First-principles data

| compound | symmetry | case | functional | remark | substitution energy [eV] |
|---|---|---|---|---|---|
| ScAl5N6 | R3, No. 146 | Zn atom occupying a Sc lattice site, on 1 of 4 sublattice sites | LDA | - | 4.76 |
| cubic AlAs | - | Si atom occupying an As lattice site, on 1 of 16 sublattice sites | PET-OMat-S (machine-learned potential) | - | 1.78 |
| Al2AsP | P3m1 | Zn substituting for Al (site 5 of 6), 1 in 18 | PBE | doubtful: it includes the strain energy of another functional's geometry | 1.22 |
| MoSiC2 | P6_3mc, No. 186 | N atom occupying a C lattice site (next to 3 Mo and 1 Si), on 1 of 16 sublattice sites | r2SCAN | - | -1.62 |
| TiMoS2Te2 | P-6m2 | P substituting for Te, 1 in 8 | PBE+D3(BJ) | - | 0.41 |
| C15 HfZn2 | - | Zr atom occupying a Hf lattice site, on 1 of 8 sublattice sites | r2SCAN | - | -0.22 |
| Mg2Zn3Te5 | Cm | Ag substituting for Zn (site 3 of 3), 1 in 9 | r2SCAN | doubtful: it includes the strain energy of another functional's geometry | 1.52 |
| ordered Cd0.5Zn0.5Te | P3m1, No. 156 | Al atom occupying a Cd lattice site (site 1 of 2), on 1 of 8 sublattice sites | PBEsol | - | 0.89 |
| TaAl3 | Cmmm, No. 65 | W atom occupying a Ta lattice site, on 1 of 9 sublattice sites | PBEsol | - | 0.61 |
| rock-salt TiN | Fm-3m | Nb substituting for Ti, 1 in 16 | PBE | - | 1.55 |
| TaTeF2 | P4/mmm, No. 123 | As atom occupying a Te lattice site, on 1 of 8 sublattice sites | PBEsol | - | 0.27 |
| WGeSi | Cmcm, No. 63 | Sn atom occupying a Si lattice site, on 1 of 12 sublattice sites | PBEsol | doubtful: it includes the strain energy of another functional's geometry | 1.75 |
| YInGa2N4 | I-4, No. 82 | Pb atom occupying an Y lattice site, on 1 of 4 sublattice sites | SevenNet-l3i5+D3(BJ) (machine-learned potential) | - | 4.68 |
| NbC | I4/mmm, No. 139 | P atom occupying a C lattice site, +1.6% biaxial strain in the (001) plane, 1/16 doping | vdW-DF-C09 | doubtful: it includes the strain energy of another functional's geometry | 1.06 |
| NiAsSe | P2_13, No. 198 | N atom occupying a Se lattice site, on 1 of 8 sublattice sites | MACE-MPA-0 (machine-learned potential) | - | 2.99 |
| InGaAlAs3 | Pmm2, No. 25 | Sn atom occupying an Al lattice site, on 1 of 4 sublattice sites | PBE | doubtful: it includes the strain energy of another functional's geometry | 1.32 |
| ordered Hf0.25Zr0.25Ti0.5Si2 | Cm, No. 8 | Sb atom occupying a Si lattice site (site 5 of 6), on 1 of 16 sublattice sites | LDA | doubtful: it includes the strain energy of another functional's geometry | 1.90 |
| β-Sn3N4 | P6_3/m, No. 176 | C atom occupying a N lattice site (site 2 of 2), on 1 of 16 sublattice sites | PBE+D3(BJ) | doubtful: it includes the strain energy of another functional's geometry | 2.66 |
| CaCo2As2 | I4/mmm, No. 139 | Cu atom occupying a Co lattice site, on 1 of 10 sublattice sites | PBEsol | - | 0.67 |
| ordered Zn0.25Cd0.75O | P-43m, No. 215 | Mg atom occupying a Zn lattice site, on 1 of 4 sublattice sites | PBE+D3(BJ) | - | -2.52 |
| NbW2SnS8 | P-6m2, No. 187 | Te atom occupying a S lattice site (site 2 of 4), on 1 of 24 sublattice sites | revTPSS | doubtful: it includes the strain energy of another functional's geometry | 0.99 |
| hydrophilite (CaCl2) | - | Te atom occupying a Cl lattice site, on 1 of 16 sublattice sites | PBEsol | - | 3.64 |
| IrRh2Sn | I4/mmm | Ru substituting for Ir, 1 in 8 | PBEsol | - | 0.03 |
| ordered CsMgBr1.5I1.5 | P-6m2, No. 187 | Ag atom occupying a Mg lattice site, on 1 of 6 sublattice sites | PET-OMat-S (machine-learned potential) | - | 3.27 |
| PdTiMoS6 | Cm, No. 8 | As atom occupying a S lattice site (site 4 of 6), on 1 of 18 sublattice sites | PET-OMat-S (machine-learned potential) | doubtful: it includes the strain energy of another functional's geometry | 1.15 |
| CdI2-type FeI2 | - | Ag atom occupying a Fe lattice site, on 1 of 8 sublattice sites | PET-OMat-S (machine-learned potential) | doubtful: it includes the strain energy of another functional's geometry | -0.38 |
| ordered CdSe0.75Te0.25 | P4/mmm, No. 123 | Cl atom occupying a Te lattice site, on 1 of 4 sublattice sites | rev-vdW-DF2 | doubtful: it includes the strain energy of another functional's geometry | -1.83 |
| SnGe3Si2N8 | Pm | Bi substituting for Ge (site 1 of 3), 1 in 6 | r2SCAN | doubtful: it includes the strain energy of another functional's geometry | 4.67 |
| ordered W0.5Mo0.5N | P3m1, No. 156 | Cl atom occupying a N lattice site (site 3 of 4), on 1 of 16 sublattice sites | PBEsol | doubtful | 4.46 |
| ordered In0.75Ga0.25As | R3m, No. 160 | Hg atom occupying a Ga lattice site, on 1 of 4 sublattice sites | PBE | - | 1.22 |
| WCrS2Se2 | P3m1, No. 156 | Sb atom occupying a S lattice site (next to 3 Cr), -2% biaxial strain in the (0001) plane, 1/8 doping | PET-OMat-S+D3(BJ) (machine-learned potential) | - | 1.77 |
| HfPtSe4 | P-3m1, No. 164 | Sn atom occupying a Pt lattice site, on 1 of 4 sublattice sites | PBE+D3(BJ) | - | -0.14 |